Crystal	Case	Method	Remark	Result
elemental silicon	Au_Si-Ga_Si complex, μ_tot(q = +1) = 1 μB, μ_tot(q = 0) = 2 μB	r2SCAN meta-GGA	the spin is unsure; such values missed their lab check	energy released on relaxing charge state +1 from the equilibrium geometry of charge state 0 to its own 0.03 eV; Huang–Rhys factor for lattice relaxation after the charge-state change 0 → +1, evaluated in charge state +1 1.7; effective vibrational quantum ħΩ at charge +1 along the generalized coordinate Q between charge states +1 and 0 15 meV; energy released on relaxing charge state 0 from the equilibrium geometry of charge state +1 to its own 0.04 eV; Huang–Rhys factor for lattice relaxation after the charge-state change +1 → 0, evaluated in charge state 0 2.2; effective vibrational quantum ħΩ at charge 0 along the generalized coordinate Q between charge states +1 and 0 18 meV
beta-trisilicon tetranitride	Mg_Si-Si_N complex, at the N site with 3 Si neighbors (average distance 1.74 Å), spin moment 0 μB in the +3 charge state and 1 μB in the +2 charge state	HSE06 hybrid DFT	it has rearranged away from the named sites; such values missed their lab check	energy released on relaxing charge state +3 from the equilibrium geometry of charge state +2 to its own 1.00 eV; energy released on relaxing charge state +2 from the equilibrium geometry of charge state +3 to its own 1.07 eV